DFT results

Task: estimate the GGA-PBEsol result for Sn2Ir [No. 225].
Answer: density of states within about 0.4 eV of the Fermi level 0.446 states/eV per atom

Task: estimate the HSE result for ordered Hf0.75Zr0.25Se2 [No. 164].
Answer: computed band gap 1.03 eV

Q: What does r²SCAN give for RbCl2F [No. 123] (-0.5% uniaxial deformation along [100])?
A: The computed smallest direct gap is 2.781 eV.

Task: estimate the MACE-MPA-0 (machine-learned potential) result for Zr4C5 [No. 87] (keeping the Ti4C5 lattice) (remark: without LO-TO splitting).
Answer: top optical phonon 721 cm-1

Task: estimate the r²SCAN result for Sn3C3Si2 [No. 156].
Answer: energy of formation 0.74 eV/atom

Q: What does PET-MAD-S 1.6 (machine-learned potential) give for AuFrS [No. 63] (remark: doubtful: it relaxed to a cell whose proportions differ from the given one's by over 8%)?
A: The volume is 35.8 Å³/atom.

Q: What does GGA-PBEsol give for Cd2TlBO3BrCl [No. 146]?
A: The elastic constant C33 is 22.83 GPa, the elastic constant C44 is 3.79 GPa, the Poisson's ratio (Hill average) is 0.361, the longitudinal speed of sound in a polycrystal is 2.883 km/s, the transverse speed of sound in a polycrystal is 1.346 km/s and the elastic Debye temperature is 154.4 K.

Task: estimate the MACE-MPA-0+D3(BJ) (machine-learned potential) result for In3Ga5P2As6 [R3m] (-0.8% biaxial strain in the (0001) plane).
Answer: energy relative to the unstrained cell 1.292 meV/atom and mean in-plane stress, positive in tension -1.080 GPa

Task: estimate the r²SCAN+D3(BJ) result for Sn3S2Se4 [Cm] (+1.5% biaxial strain in the (001) plane).
Answer: computed band gap 1.05 eV

Q: What does r²SCAN give for ZrSc4Cd [No. 123]?
A: The density of states within about 0.4 eV of the Fermi level is 1.313 states/eV per atom and the highest zone-centre vibration of the computed cell is 219.7 cm⁻¹.

Q: What does r²SCAN give for SrLi2S2 [P-3m1] (remark: doubtful: it includes the strain energy of another functional's geometry)?
A: The energy of formation is -1.88 eV/atom.

Task: estimate the r²SCAN result for Ta3Nb5AlGaGe2 [P1].
Answer: mean distance from Nb to its 15 nearest neighbours 3.074 Å

Q: What does rVV10 give for ScBr2I [No. 12]?
A: The energy of formation is -1.89 eV/atom.

Q: What does optPBE-vdW give for antifluorite Li2Po?
A: The computed band gap is 2.11 eV.

Task: estimate the r²SCAN result for CuNb2 [No. 140].
Answer: density of states within about 0.2 eV of the Fermi level 0.818 states/eV per atom, Drude plasma energy (mean over directions) 3.209 eV, Drude plasma energy (in the basal plane) 3.248 eV, Drude plasma energy (along c) 3.131 eV, resistivity times mean free path, ρλ (mean over directions) 15.56 10⁻¹⁶ Ω m² and resistivity times mean free path, ρλ (in the basal plane) 15.52 10⁻¹⁶ Ω m²

Task: estimate the GGA-PBEsol result for Al2LaYSi2 [No. 164].
Answer: energy of formation -0.66 eV/atom